According to DFT (r2SCAN), Ca2AgF6 (space group P4_2/mnm) has a me* (DOS) of 30 m_0, an effective density of states at the conduction band edge at 300 K of 4e+21 per cm³, an energy difference from the first conduction band to the next with the same spin of 0.00 eV, a hole DOS effective mass of 38 m_0, an effective density of states in the valence band at 300 K of 5.8e+21 per cm³ and an E(VB) − E(VB−1) in the spin channel of the valence-band maximum of 0.00 eV.

At the r²SCAN+rVV10 level, Rb4H2BrCl (space group P2/m) shows a me* (DOS) of 0.49 m_0, an effective density of states at the conduction band edge at 300 K of 8.7e+18 per cm³, an energy offset of the second conduction band from the first of 0.36 eV, an effective hole mass of 14 m_0, a hole DOS effective mass of 12 m_0 and an effective density of states in the valence band at 300 K of 9.8e+20 per cm³.

According to r²SCAN+U, Y3Fe2Ga3O12 (space group Ia-3d) has a me* (DOS) of 6.3 m_0, an effective density of states at the conduction band edge at 300 K of 4e+20 per cm³, an energy difference from the first conduction band to the next with the same spin of 0.00 eV, an effective hole mass of 7.9 m_0, a hole DOS effective mass of 16 m_0 and an effective density of states in the valence band at 300 K of 1.6e+21 per cm³.

At the DFT (r2SCAN) level, double perovskite Sr2CaIrO6 shows a me* (DOS) of 1.7 m_0, an effective density of states at the conduction band edge at 300 K of 5.7e+19 per cm³, an energy difference from the first conduction band to the next with the same spin of 0.31 eV, an effective hole mass of 3.5 m_0, a hole DOS effective mass of 4.2 m_0 and an effective density of states in the valence band at 300 K of 2.1e+20 per cm³.

According to r²SCAN+rVV10, Rb2KCd2Cl7 (space group I4/mmm) has a me* (DOS) of 0.53 m_0, an effective density of states at the conduction band edge at 300 K of 9.8e+18 per cm³, an energy offset of the second conduction band from the first of 1.17 eV, an effective hole mass of 2.0 m_0, a hole DOS effective mass of 10 m_0 and an effective density of states in the valence band at 300 K of 8.5e+20 per cm³.

At the DFT (r2SCAN) level, Na4CaSi2Se6 (space group C2) shows a me* (DOS) of 1.6 m_0, an effective density of states at the conduction band edge at 300 K of 5.2e+19 per cm³, an energy offset of the second conduction band from the first of 0.65 eV, an effective hole mass of 2.4 m_0, a hole DOS effective mass of 5.4 m_0 and an effective density of states in the valence band at 300 K of 3.1e+20 per cm³.

At the r²SCAN+rVV10 level, K2CuSbCl6 (space group P1) shows a me* (DOS) of 2.0 m_0, an effective density of states at the conduction band edge at 300 K of 7e+19 per cm³, an energy offset of the second conduction band from the first of 0.51 eV, an effective hole mass of 3.4 m_0, a hole DOS effective mass of 5.4 m_0 and an effective density of states in the valence band at 300 K of 3.1e+20 per cm³.

At the r²SCAN+rVV10 level, NaLiCa2Cl6 (space group R3) shows a me* (DOS) of 0.48 m_0, an effective density of states at the conduction band edge at 300 K of 8.3e+18 per cm³, an energy offset of the second conduction band from the first of 0.45 eV, an effective hole mass of 4.7 m_0, a hole DOS effective mass of 4.7 m_0 and an effective density of states in the valence band at 300 K of 2.6e+20 per cm³.

According to DFT (r2SCAN), La2O2(SO4) (space group C2/c) has a me* (DOS) of 1.8 m_0, an effective density of states at the conduction band edge at 300 K of 6.1e+19 per cm³, an energy offset of the second conduction band from the first of 0.08 eV, an effective hole mass of 3.2 m_0, a hole DOS effective mass of 12 m_0 and an effective density of states in the valence band at 300 K of 1e+21 per cm³.

According to r²SCAN+rVV10, (H3O)2SiF6·2H2O (space group P21/c) has a me* (DOS) of 0.55 m_0, an effective density of states at the conduction band edge at 300 K of 1e+19 per cm³, an energy offset of the second conduction band from the first of 1.43 eV, an effective hole mass of 6.2 m_0, a hole DOS effective mass of 8.4 m_0 and an effective density of states in the valence band at 300 K of 6.1e+20 per cm³.

At the DFT (r2SCAN) level, Ca2BiScO6 (space group P2_1/c) shows a me* (DOS) of 0.77 m_0, an effective density of states at the conduction band edge at 300 K of 1.7e+19 per cm³, an energy offset of the second conduction band from the first of 0.35 eV, an effective hole mass of 3.6 m_0, a hole DOS effective mass of 5.7 m_0 and an effective density of states in the valence band at 300 K of 3.4e+20 per cm³.

According to DFT (r2SCAN), Mg7(HPO4)4(PO4)2 (space group P-1) has a me* (DOS) of 0.49 m_0, an effective density of states at the conduction band edge at 300 K of 8.6e+18 per cm³, an energy offset of the second conduction band from the first of 2.13 eV, an effective hole mass of 7.7 m_0, a hole DOS effective mass of 8.6 m_0 and an effective density of states in the valence band at 300 K of 6.4e+20 per cm³.